| Formula | System | Theory | Remark | net Hf atom uptake per ALD cycle at 400 °C [atoms/nm²] | net Si atom uptake per ALD cycle at 400 °C [atoms/nm²] |
|---|---|---|---|---|---|
| thermal ALD of HfSi on Si-terminated HfSi(210) (axes b < c < a) from Hf(CH3O)(MeCp)2(CH3), then SiH3Cl | doses: 10 Pa for 2 s then 100 Pa for 10 s, with 5 s purges | a mean-field microkinetic model on r2SCAN+rVV10//rev-vdW-DF2 (worse than guessing on published processes) | this model missed its lab check; the model has no sink for the precursor's carbon, so any that stays limits growth; no growth of HfSi, with solid SiC favoured; that may be false, as this functional puts deposition too far uphill | 0.00 | 0.00 |